Relaxed structures from a DFT study of interstitial H near the interface of amorphous La2O3 on amorphous HfO2

They can include metastable forms and reference structures, such as a clean host or a free molecule. Learned potentials proposed many of the starting structures, and made any amorphous part.

A periodic cell (HHf40La36O134, charge -1), relaxed in r2SCAN:
211
Lattice="11 0 0 0 11 0 0 0 24.8596" pbc="T T T"
La 2.006 9.162 0.111
O 4.458 6.178 0.299
Hf 9.685 7.111 0.348
O 8.304 2.188 0.377
La 1.252 4.687 0.356
O 0.606 7.359 0.862
O 0.733 10.82 0.887
La 7.659 10.564 0.966
La 4.346 1.963 1.109
O 0.316 3.017 1.504
La 7.574 4.39 1.467
O 8.897 8.504 1.478
O 5.912 8.593 1.598
O 9.524 5.624 1.726
O 2.888 8.538 2.087
O 5.976 0.615 2.246
O 3.584 3.849 2.327
La 3.977 6.053 2.853
La 0.674 0.797 2.98
O 6.319 5.726 3.034
O 3.193 0.848 3.131
O 9.369 0.154 3.247
La 4.538 9.813 3.249
La 0.687 7.991 3.301
La 7.636 7.724 3.434
O 8.121 3.516 3.546
La 10.554 4.315 3.695
O 1.505 5.918 3.762
La 7.513 1.276 3.989
O 0.886 2.588 4.545
La 3.363 2.809 4.514
O 9.665 7.843 4.486
O 6.585 9.459 4.518
O 0.981 10.027 4.496
O 4.205 4.961 5.023
O 3.842 8.224 4.982
O 5.675 2.288 5.235
La 6.521 4.537 5.291
La 9.751 10.06 5.728
O 7.243 6.691 5.786
O 9.959 4.405 5.877
O 8.41 0.939 6.133
La 2.554 10.495 6.241
La 2.514 6.484 6.337
O 0.528 7.659 6.561
La 5.618 8.244 6.588
O 2.746 1.948 6.729
La 9.485 6.572 6.685
La 0.412 2.687 6.921
O 5.04 10.476 7.159
O 0.444 10.899 7.214
La 6.501 1.283 7.393
O 1.655 4.578 7.604
O 8.98 8.85 7.686
O 6.428 3.632 7.848
O 4.285 5.934 7.827
O 2.897 8.758 7.754
La 3.867 3.567 8.179
La 0.491 8.87 8.565
O 9.588 5.849 8.967
O 5.81 8.135 9.104
O 0.446 2.507 9.348
O 7.597 0.533 9.427
La 4.207 10.036 9.392
O 4.43 1.466 9.478
La 7.666 4.73 9.604
La 7.792 9.208 9.802
O 1.701 7.119 9.949
La 0.603 5.018 9.955
La 4.002 6.631 9.979
O 1.924 10.423 10.025
La 9.788 0.972 10.214
O 2.909 4.138 10.307
O 10.12 9.536 10.469
La 2.143 1.561 10.648
O 8.831 3.123 10.611
H 5.839 10.443 10.934
O 5.835 4.139 11.161
La 6.192 1.706 11.281
O 3.811 8.542 11.549
La 1.331 8.797 11.756
O 8.065 5.586 11.953
O 0.075 1.43 12.212
O 3.838 1.647 12.328
O 10.894 6.97 12.313
O 7.593 9.245 12.301
O 8.418 0.986 12.361
O 0.996 4.571 12.442
O 4.442 5.936 12.361
La 3.234 3.936 12.721
La 9.476 3.281 12.886
Hf 6.353 5.1 12.89
La 8.782 7.486 13.071
O 1.962 10.585 13.246
Hf 4.276 7.747 13.335
O 7.129 3.205 13.381
O 2.293 7.443 13.622
Hf 7.797 10.666 13.622
O 5.966 0.694 13.654
O 6.281 7.141 13.671
Hf 0.822 6.12 13.849
Hf 0.331 0.525 14.01
Hf 3.714 0.457 13.995
O 9.809 9.986 14.097
O 1.802 1.965 14.433
O 4.4 9.524 14.394
O 5.239 4.403 14.537
O 10.631 4.592 14.724
O 10.213 2.01 14.879
O 2.361 4.878 14.87
O 7.963 5.812 14.886
Hf 6.322 2.333 15.01
O 10.395 7.307 14.974
O 4.28 2.013 15.107
O 7.687 8.974 15.399
O 4.5 7.144 15.486
O 7.735 0.759 15.572
Hf 1.068 3.342 15.641
Hf 6.595 7.087 15.756
Hf 9.797 8.957 16.047
O 2.836 10.88 15.981
O 8.084 3.291 16.118
O 0.076 10.876 16.143
Hf 4.065 4.759 16.157
Hf 9.468 5.433 16.217
Hf 4.042 9.116 16.395
O 5.29 0.123 16.53
Hf 9.384 1.481 16.774
O 2.778 3.314 16.819
O 5.41 3.057 16.937
O 0.352 5.819 16.946
O 8.733 7.206 17.053
Hf 6.925 10.26 17.077
Hf 3.805 1.506 17.203
O 10.793 2.987 17.213
O 5.954 5.572 17.207
O 2.335 8.373 17.189
O 5.85 8.472 17.228
O 8.913 10.422 17.44
O 3.366 5.991 17.622
Hf 1.514 10.3 17.561
O 10.917 8.884 17.757
Hf 7.11 3.687 17.877
O 1.891 1.311 18.095
O 8.781 4.88 18.086
O 7.881 1.796 18.211
Hf 1.455 6.626 18.3
O 3.588 10.304 18.285
Hf 4.866 6.266 18.949
O 10.166 1.064 18.977
O 1.482 4.561 19.039
O 6.335 10.319 19.02
Hf 0.676 2.676 19.127
O 4.662 1.688 19.172
Hf 8.945 6.537 19.196
O 8.529 8.52 19.246
Hf 9.916 10.014 19.327
O 6.893 6.522 19.631
O 0.976 10.285 19.585
O 10.9 6.968 19.707
O 4.521 4.568 19.831
O 7.093 3.439 19.882
Hf 4.544 10.787 19.965
O 2.795 6.659 20.106
O 4.829 7.968 20.07
Hf 6.734 8.611 20.166
Hf 8.491 1.869 20.344
O 10.029 3.258 20.319
O 1.801 2.627 20.837
Hf 5.312 2.848 20.799
Hf 2.486 4.702 20.841
O 8.59 10.798 20.795
O 3.216 9.663 21.19
O 9.104 5.843 21.294
O 10.385 9.12 21.273
O 5.817 9.954 21.439
O 0.696 5.214 21.529
Hf 1.275 9.94 21.494
O 6.766 1.683 21.633
O 4.184 1.063 21.678
Hf 3.668 7.651 21.849
O 7.627 7.942 21.817
O 3.79 3.519 22.03
Hf 10.859 7.028 21.953
Hf 10.155 4.043 22.283
O 6.169 4.244 22.322
O 9.127 2.205 22.425
O 1.586 8.117 22.443
Hf 7.403 5.942 22.514
Hf 8.611 9.581 22.549
O 3.034 5.859 22.609
O 1.122 0.454 22.68
O 5.429 6.697 22.687
Hf 2.525 2.025 22.802
Hf 5.038 10.711 23.148
O 0.688 3.131 23.366
O 8.436 4.397 23.446
O 9.743 8.098 23.394
Hf 7.295 2.567 23.502
Hf 4.549 4.782 23.625
O 10.64 5.746 23.673
O 4.154 8.823 23.674
O 6.747 9.434 23.861
O 9.105 10.745 23.989
O 3.391 0.581 24.136
O 6.092 0.995 24.204
O 3.105 3.395 24.358
O 7.459 6.624 24.469
La 10.51 1.446 24.572
Hf 5.728 7.761 24.671
O 5.87 3.629 24.785

A periodic cell (HHf40La36O134, charge +1), relaxed in r2SCAN:
211
Lattice="11 0 0 0 11 0 0 0 24.8596" pbc="T T T"
O 8.221 2.253 0.35
O 4.43 6.196 0.309
Hf 9.568 7.145 0.276
La 1.116 4.835 0.407
O 0.479 7.475 0.795
O 0.617 10.89 0.844
La 7.606 10.63 0.917
La 4.419 1.988 1.098
La 7.435 4.409 1.435
O 8.792 8.553 1.411
O 0.252 2.998 1.524
O 9.441 5.617 1.621
O 5.865 8.607 1.569
O 2.787 8.659 1.97
O 5.999 0.607 2.313
O 4.462 3.722 2.583
La 4.023 6.035 2.798
La 0.697 0.783 2.934
O 1.54 5.601 2.874
O 3.181 0.879 3.119
O 6.403 5.893 3.065
La 4.478 9.807 3.129
La 0.818 7.856 3.192
O 9.328 0.177 3.345
La 7.725 7.802 3.366
O 8.034 3.494 3.515
La 10.514 4.192 3.562
La 7.477 1.253 4.101
O 9.79 7.705 4.388
O 0.966 9.949 4.408
O 0.98 2.569 4.498
La 3.441 2.76 4.561
O 6.569 9.508 4.592
O 3.851 8.166 4.785
O 4.126 5.074 5.03
La 6.491 4.593 5.081
O 5.735 2.359 5.582
La 9.808 10.013 5.638
O 10.072 4.303 5.818
O 7.349 6.604 5.825
O 8.57 0.934 6.235
La 2.438 10.316 6.156
La 5.7 8.201 6.355
O 0.806 7.581 6.52
O 2.826 1.659 6.646
La 2.77 6.349 6.618
La 9.671 6.459 6.574
La 0.459 2.557 6.862
O 0.488 10.712 7.157
La 6.703 1.126 7.579
O 1.785 4.391 7.566
O 3.442 8.684 7.629
O 9.223 8.72 7.568
O 6.12 9.809 7.911
O 4.479 5.528 8.009
La 3.925 3.246 8.25
La 0.508 8.666 8.604
O 6.461 3.094 8.787
O 9.801 5.988 8.905
O 0.631 2.298 9.262
La 7.927 9.004 9.443
O 4.437 1.043 9.519
La 4.323 9.705 9.496
O 7.63 0.435 9.638
La 7.76 4.973 9.72
O 6.441 7.217 9.785
La 0.652 4.837 9.926
O 1.874 6.987 9.872
O 2.048 10.169 9.937
La 9.806 0.992 10.249
La 4.245 6.24 10.188
O 3.009 3.858 10.4
O 10.105 9.45 10.431
O 9.325 3.412 10.559
La 2.208 1.332 10.698
La 6.214 1.91 11.131
O 5.919 4.299 11.25
O 3.973 8.477 11.614
La 1.402 8.771 11.766
O 8.194 5.603 12.093
O 8.383 1.2 12.174
O 0.154 1.383 12.231
O 3.934 1.59 12.325
O 10.899 7.066 12.325
O 7.419 9.603 12.327
O 1.022 4.661 12.457
O 4.365 5.816 12.585
H 6.574 9.229 12.617
La 9.574 3.345 12.861
La 3.153 3.786 12.918
La 8.8 7.659 12.944
Hf 6.43 5.157 13.002
O 2.076 10.724 13.175
O 7.176 3.256 13.399
Hf 4.219 7.646 13.427
O 6.307 7.275 13.629
Hf 8.088 0.115 13.744
O 6.043 0.745 13.66
O 2.214 7.553 13.688
Hf 0.78 6.15 13.863
Hf 3.925 0.359 13.984
O 9.835 9.898 14.036
Hf 0.457 0.615 14.108
O 4.464 9.433 14.441
O 9.594 1.516 14.564
O 5.26 4.369 14.574
O 1.354 2.31 14.656
O 10.601 4.576 14.741
O 2.401 5.055 14.93
O 7.84 5.808 14.872
O 10.26 7.263 14.949
O 4.142 2.032 15.025
Hf 6.24 2.446 14.985
O 7.646 9.055 15.414
O 4.524 7.065 15.513
O 7.513 0.84 15.695
Hf 6.632 7.201 15.759
O 2.721 10.873 15.877
Hf 1.135 3.741 16.015
Hf 9.71 8.951 16.014
O 8.094 3.369 16.101
O 10.982 10.981 16.144
Hf 4.151 4.918 16.184
Hf 9.355 5.412 16.155
Hf 3.97 9.136 16.429
O 5.131 0.085 16.459
Hf 9.292 1.488 16.715
O 5.434 3.024 16.895
O 2.92 3.46 16.907
O 0.377 5.727 16.87
O 8.63 7.212 16.996
Hf 6.829 10.324 17.075
Hf 3.741 1.547 17.172
O 10.66 2.972 17.17
O 2.242 8.399 17.18
O 5.785 8.51 17.243
O 5.932 5.597 17.264
O 8.837 10.458 17.404
Hf 1.431 10.352 17.515
O 3.328 6.084 17.651
O 10.838 8.914 17.702
Hf 7.086 3.699 17.875
O 1.809 1.399 17.994
O 8.744 4.921 18.076
O 7.844 1.82 18.201
O 3.484 10.364 18.244
Hf 1.399 6.664 18.287
O 10.089 1.08 19.03
O 1.393 4.542 18.988
Hf 4.814 6.28 18.992
O 6.228 10.389 19.001
O 4.564 1.73 19.141
Hf 0.561 2.659 19.165
Hf 8.856 6.564 19.195
O 8.424 8.545 19.184
Hf 9.829 10.033 19.288
O 0.903 10.336 19.527
O 10.823 7 19.637
O 6.819 6.536 19.702
O 4.402 4.584 19.849
O 6.999 3.449 19.869
Hf 4.439 10.836 19.95
O 2.681 6.683 20.087
O 4.744 8.002 20.056
Hf 6.648 8.671 20.147
Hf 8.403 1.884 20.336
O 9.921 3.309 20.294
O 1.697 2.635 20.832
Hf 5.209 2.875 20.799
Hf 2.39 4.715 20.822
O 8.47 10.796 20.751
O 3.12 9.697 21.142
O 10.309 9.155 21.212
O 9.035 5.907 21.257
Hf 1.188 9.994 21.443
O 5.712 9.997 21.41
O 0.602 5.253 21.477
O 6.674 1.702 21.629
O 4.094 1.103 21.659
Hf 3.572 7.693 21.828
O 7.54 8.001 21.793
Hf 10.783 7.072 21.916
O 3.671 3.536 22.056
Hf 10.08 4.082 22.252
O 6.054 4.288 22.259
O 9.06 2.232 22.394
Hf 7.297 5.979 22.429
O 1.5 8.172 22.404
Hf 8.538 9.627 22.518
O 2.941 5.896 22.584
O 1.055 0.471 22.681
O 5.33 6.744 22.664
Hf 2.427 2.072 22.852
Hf 4.964 10.761 23.124
O 0.621 3.18 23.342
O 9.685 8.16 23.347
O 8.341 4.44 23.361
Hf 7.225 2.611 23.457
Hf 4.449 4.821 23.608
O 10.554 5.801 23.632
O 4.074 8.872 23.64
O 6.673 9.487 23.831
O 9.031 10.809 23.945
O 3.321 0.628 24.121
O 6.027 1.025 24.214
O 7.387 6.669 24.394
O 3.031 3.486 24.46
La 10.423 1.523 24.55
Hf 5.665 7.808 24.617
O 5.821 3.664 24.695
La 1.872 9.268 24.851

A periodic cell (HHf40La36O134, charge +1), relaxed in r2SCAN:
211
Lattice="11 0 0 0 11 0 0 0 24.8596" pbc="T T T"
La 1.942 9.274 0.02
O 8.234 2.216 0.329
O 4.413 6.206 0.28
Hf 9.597 7.173 0.268
La 1.115 4.83 0.409
O 0.514 7.5 0.751
La 7.585 10.618 0.898
O 0.666 10.879 0.888
La 4.438 1.97 1.118
La 7.507 4.387 1.383
O 8.849 8.589 1.409
O 0.233 3.013 1.522
O 5.893 8.635 1.544
O 9.471 5.656 1.625
O 2.875 8.606 1.998
O 6.048 0.627 2.345
O 4.385 3.704 2.576
La 4.008 6.021 2.739
O 1.527 5.623 2.853
O 6.387 5.849 2.94
La 0.774 0.764 2.99
O 3.257 0.87 3.177
La 0.807 7.886 3.152
La 4.556 9.783 3.203
La 7.746 7.748 3.335
O 9.462 0.22 3.502
O 8.042 3.451 3.471
La 10.512 4.205 3.565
La 7.54 1.207 4.16
O 9.822 7.689 4.376
O 1.113 9.909 4.399
O 0.986 2.628 4.482
O 6.74 9.51 4.498
La 3.426 2.781 4.582
La 6.468 4.587 4.976
O 4.076 5.087 4.975
O 3.975 8.233 4.968
La 9.884 9.965 5.641
O 5.811 2.42 5.75
O 7.351 6.555 5.658
O 9.967 4.275 5.837
La 2.697 10.318 6.202
O 8.624 0.884 6.321
La 2.807 6.423 6.542
La 9.618 6.462 6.545
La 5.962 8.311 6.494
O 2.697 1.742 6.64
O 0.721 7.519 6.551
La 0.348 2.496 6.838
O 0.589 10.63 7.122
O 5.13 10.395 7.157
O 8.579 8.726 7.32
La 6.703 1.06 7.589
O 1.642 4.415 7.644
O 3.167 8.486 7.828
O 4.458 5.397 7.997
La 3.633 3.242 8.258
La 0.784 8.738 8.563
O 9.53 6.288 8.935
O 5.953 7.864 9.079
O 0.428 2.143 9.223
O 7.52 2.471 9.272
La 4.54 9.857 9.446
O 4.463 1.313 9.503
La 8.193 8.512 9.527
La 7.871 4.737 9.721
O 7.053 10.671 9.823
La 0.618 4.896 9.974
La 4.155 6.45 10.021
O 1.818 6.986 10.039
O 2.204 10.182 9.978
La 9.524 1.036 10.135
O 10.198 9.67 10.187
O 2.771 3.826 10.427
La 2.038 1.297 10.729
O 9.606 3.733 10.724
O 5.889 4.228 11.102
La 6.074 1.835 11.21
H 7.302 10.114 11.439
O 3.981 8.515 11.562
O 7.836 6.043 11.739
La 1.404 8.792 11.749
O 8.316 1.243 12.137
O 0.057 1.308 12.223
O 3.814 1.608 12.343
O 7.554 9.657 12.292
O 4.381 5.868 12.422
O 10.793 7.147 12.378
O 0.968 4.715 12.483
La 3.109 3.857 12.844
Hf 6.369 5.2 12.851
La 9.715 3.278 12.953
La 8.688 7.722 13.108
O 2.039 10.719 13.191
O 7.209 3.377 13.347
Hf 4.242 7.701 13.353
O 6.023 0.829 13.632
O 2.227 7.546 13.624
Hf 8.065 0.138 13.731
O 6.244 7.249 13.676
Hf 0.747 6.217 13.865
Hf 3.89 0.398 14.001
Hf 0.429 0.563 14.124
O 9.823 9.917 14.082
O 4.41 9.459 14.414
O 5.232 4.431 14.506
O 9.55 1.491 14.57
O 1.252 2.333 14.608
O 10.586 4.625 14.752
O 7.9 5.883 14.803
Hf 6.252 2.543 14.943
O 2.373 5.073 14.912
O 4.137 2.074 15.027
O 10.288 7.302 15.028
O 7.627 9.044 15.402
O 4.46 7.089 15.496
O 7.465 0.864 15.692
Hf 6.57 7.175 15.76
O 2.673 10.907 15.866
Hf 1.108 3.752 15.998
O 8.057 3.402 16.075
Hf 4.111 4.936 16.136
Hf 9.695 8.981 16.061
Hf 9.348 5.459 16.164
O 10.954 10.996 16.173
O 5.082 0.073 16.427
Hf 3.93 9.129 16.395
Hf 9.261 1.49 16.73
O 5.422 3.065 16.863
O 2.894 3.472 16.882
O 0.362 5.716 16.892
O 8.609 7.228 17.022
Hf 6.789 10.324 17.034
Hf 3.735 1.569 17.155
O 10.644 2.967 17.158
O 5.918 5.617 17.217
O 2.205 8.408 17.171
O 5.746 8.511 17.212
O 8.791 10.465 17.416
Hf 1.421 10.372 17.537
O 3.314 6.082 17.635
O 10.822 8.945 17.743
Hf 7.068 3.719 17.87
O 1.812 1.417 17.998
O 8.731 4.925 18.072
O 7.826 1.85 18.196
O 3.467 10.36 18.233
Hf 1.393 6.661 18.293
O 10.065 1.096 19.006
O 1.391 4.539 18.99
Hf 4.797 6.284 18.974
O 6.213 10.38 18.971
O 4.571 1.735 19.122
Hf 0.557 2.666 19.163
Hf 8.848 6.564 19.201
O 8.433 8.549 19.206
Hf 9.818 10.052 19.305
O 0.893 10.386 19.549
O 10.822 6.993 19.645
O 6.806 6.542 19.655
O 4.402 4.586 19.835
O 6.993 3.463 19.868
Hf 4.43 10.837 19.931
O 4.735 7.996 20.049
O 2.677 6.679 20.078
Hf 6.64 8.668 20.129
Hf 8.398 1.9 20.33
O 9.919 3.312 20.298
O 1.691 2.635 20.834
Hf 5.207 2.877 20.789
Hf 2.389 4.711 20.821
O 8.464 10.815 20.756
O 3.116 9.694 21.13
O 10.31 9.161 21.212
O 9.027 5.897 21.26
O 5.709 10.001 21.386
O 0.601 5.243 21.48
Hf 1.188 9.996 21.457
O 4.088 1.102 21.644
O 6.665 1.701 21.621
Hf 3.574 7.689 21.823
O 7.526 7.995 21.776
Hf 10.789 7.067 21.91
O 3.676 3.534 22.048
Hf 10.083 4.075 22.266
O 6.063 4.285 22.26
O 9.054 2.23 22.388
Hf 7.304 5.98 22.447
O 1.502 8.17 22.41
Hf 8.528 9.624 22.509
O 2.948 5.891 22.57
O 1.065 0.466 22.704
O 5.337 6.739 22.659
Hf 2.431 2.072 22.855
Hf 4.968 10.765 23.104
O 9.657 8.133 23.317
Hf 7.228 2.601 23.448
O 0.617 3.165 23.35
O 8.345 4.433 23.389
Hf 4.454 4.81 23.604
O 10.56 5.795 23.631
O 4.088 8.875 23.62
O 6.679 9.487 23.809
O 9.059 10.777 23.947
O 3.336 0.624 24.119
O 6.034 1.015 24.208
O 7.392 6.677 24.403
O 3.036 3.474 24.453
La 10.445 1.494 24.575
Hf 5.668 7.806 24.612
O 5.825 3.658 24.698

A periodic cell (HHf40La36O134, charge -1), relaxed in r2SCAN:
211
Lattice="11 0 0 0 11 0 0 0 24.8596" pbc="T T T"
La 1.972 9.147 0.109
La 1.219 4.682 0.333
O 4.415 6.157 0.291
O 8.267 2.16 0.371
Hf 9.667 7.105 0.361
O 0.582 7.353 0.886
La 7.599 10.544 0.928
O 0.704 10.807 0.879
La 4.35 1.939 1.093
O 0.307 3.007 1.503
La 7.571 4.352 1.476
O 8.846 8.504 1.457
O 5.885 8.566 1.593
O 9.506 5.602 1.719
O 2.889 8.534 2.078
O 5.994 0.603 2.26
O 3.659 3.814 2.334
La 4.023 6.005 2.834
La 0.74 0.786 2.972
O 6.357 5.71 3.043
O 3.233 0.843 3.085
La 4.541 9.792 3.25
O 9.468 0.146 3.391
La 7.659 7.715 3.439
La 0.785 7.972 3.36
O 8.142 3.47 3.556
La 10.575 4.273 3.696
O 1.557 5.869 3.782
La 7.546 1.225 4.018
O 0.948 2.579 4.536
La 3.433 2.768 4.516
O 9.709 7.851 4.462
O 6.586 9.44 4.511
O 1.11 10.034 4.489
O 4.26 4.929 5.012
O 3.847 8.215 5.013
O 5.733 2.247 5.253
La 6.574 4.501 5.321
La 9.863 10.081 5.703
O 7.299 6.663 5.813
O 9.994 4.376 5.884
O 8.46 0.916 6.195
La 2.58 6.391 6.296
La 2.655 10.434 6.293
O 0.662 7.699 6.473
La 9.585 6.58 6.616
La 5.638 8.207 6.614
O 2.818 1.92 6.715
La 0.486 2.603 6.907
O 5.048 10.444 7.164
O 0.548 10.884 7.197
La 6.534 1.221 7.424
O 1.663 4.548 7.601
O 9.082 8.843 7.642
O 4.351 5.869 7.811
O 6.474 3.56 7.88
O 3.058 8.654 7.884
La 3.885 3.518 8.234
La 0.638 8.82 8.549
O 9.579 6.087 8.933
O 5.917 8.132 9.123
O 0.55 2.376 9.323
O 7.426 0.266 9.517
O 4.449 1.436 9.507
La 4.373 9.977 9.495
La 7.695 4.834 9.553
La 8.061 8.944 9.701
La 0.508 4.927 9.9
La 3.894 6.607 9.931
O 1.604 7.087 9.997
O 2.076 10.339 10.005
La 9.74 1.014 10.18
O 2.874 4.193 10.313
O 10.239 9.645 10.385
O 9.206 3.441 10.502
La 2.182 1.454 10.728
O 5.926 4.126 11.083
La 6.101 1.743 11.287
O 3.789 8.459 11.508
O 7.857 5.977 11.738
La 1.299 8.866 11.772
H 4.691 10.793 11.883
O 8.399 1.237 12.11
O 0.115 1.362 12.223
O 4.447 5.924 12.311
O 7.688 9.597 12.329
O 3.844 1.955 12.386
O 0.839 4.688 12.409
O 10.771 7.155 12.388
La 3.101 4.057 12.749
Hf 6.372 5.16 12.792
La 9.637 3.276 12.868
La 8.652 7.709 13.116
O 2.085 10.796 13.157
Hf 4.224 7.715 13.303
O 7.228 3.365 13.351
Hf 8.098 0.039 13.619
O 6.13 0.858 13.594
O 2.221 7.483 13.596
Hf 3.987 0.373 13.742
O 6.226 7.214 13.667
Hf 0.7 6.197 13.84
Hf 0.46 0.606 14.143
O 9.906 9.892 14.134
O 4.426 9.451 14.391
O 9.598 1.519 14.545
O 5.197 4.38 14.466
O 1.308 2.316 14.652
O 10.576 4.577 14.747
O 7.891 5.849 14.847
Hf 6.291 2.49 14.941
O 2.351 5.066 14.907
O 4.247 1.882 15.043
O 10.304 7.252 15.046
O 4.44 7.055 15.461
O 7.666 8.945 15.456
O 7.5 0.767 15.69
Hf 6.537 7.121 15.738
O 2.693 10.836 15.931
Hf 1.116 3.738 16.002
O 8.071 3.338 16.074
Hf 4.114 4.903 16.108
Hf 9.731 8.94 16.07
O 10.977 0.022 16.21
Hf 9.358 5.424 16.171
Hf 3.944 9.121 16.382
O 5.127 10.976 16.546
Hf 9.286 1.433 16.674
O 2.926 3.409 16.826
O 5.45 3.01 16.859
O 0.371 5.676 16.919
Hf 6.843 10.228 17.046
Hf 3.768 1.495 17.108
O 8.704 7.183 17.083
O 10.673 2.904 17.179
O 5.923 5.571 17.193
O 2.233 8.357 17.182
O 5.746 8.43 17.22
O 8.839 10.428 17.455
O 3.327 6.027 17.639
Hf 1.452 10.336 17.56
O 10.861 8.91 17.752
Hf 7.095 3.645 17.872
O 1.855 1.369 18.043
O 8.742 4.865 18.073
O 7.905 1.812 18.216
Hf 1.421 6.64 18.292
O 3.477 10.276 18.296
O 1.43 4.486 18.991
Hf 4.833 6.256 18.951
O 6.265 10.298 19.001
O 10.12 1.035 19.129
O 4.626 1.677 19.13
Hf 0.581 2.612 19.163
Hf 8.888 6.514 19.192
O 8.477 8.5 19.251
Hf 9.859 9.998 19.343
O 6.846 6.507 19.635
O 0.935 10.288 19.588
O 10.855 6.947 19.669
O 4.464 4.559 19.826
O 7.035 3.42 19.878
Hf 4.48 10.784 19.935
O 2.702 6.643 20.087
O 4.778 7.932 20.09
Hf 6.683 8.61 20.167
O 9.946 3.284 20.322
Hf 8.444 1.849 20.354
O 1.722 2.595 20.841
Hf 5.257 2.827 20.776
Hf 2.429 4.671 20.806
O 8.496 10.748 20.807
O 3.167 9.647 21.188
O 9.064 5.845 21.302
O 10.344 9.096 21.266
O 5.748 9.944 21.419
O 0.647 5.192 21.505
Hf 1.232 9.929 21.493
O 6.708 1.67 21.637
O 4.126 1.052 21.656
Hf 3.615 7.634 21.85
O 7.568 7.93 21.821
Hf 10.821 7.008 21.947
O 3.731 3.5 22.009
Hf 10.11 4.027 22.28
O 6.122 4.227 22.31
O 9.088 2.181 22.424
O 1.542 8.102 22.446
Hf 7.358 5.928 22.512
Hf 8.573 9.552 22.549
O 2.988 5.833 22.587
O 1.077 0.438 22.686
O 5.382 6.675 22.69
Hf 2.48 2.008 22.803
Hf 4.989 10.696 23.126
O 0.647 3.118 23.366
O 8.397 4.38 23.438
O 9.711 8.07 23.392
Hf 7.251 2.554 23.493
Hf 4.508 4.763 23.607
O 10.618 5.731 23.671
O 4.112 8.804 23.662
O 6.697 9.422 23.849
O 9.074 10.723 23.984
O 3.352 0.564 24.122
O 6.049 0.974 24.197
O 3.074 3.377 24.355
O 7.419 6.61 24.462
La 10.475 1.427 24.573
Hf 5.689 7.738 24.663
O 5.848 3.622 24.773
